First-principles data

Formula; Space group; Functional; Result
AgCuZnSiTe4; Pc, No. 7; r2SCANh; "calculated minimum direct band gap 1.78 eV; crystallographic density Dx 5.72 g cm⁻³; E_hull (compound itself excluded from the hull) -6 meV/atom"
Pd3As2Se8; P-3m1, No. 164; r2SCAN+rVV10; ΔEf -0.16 eV/atom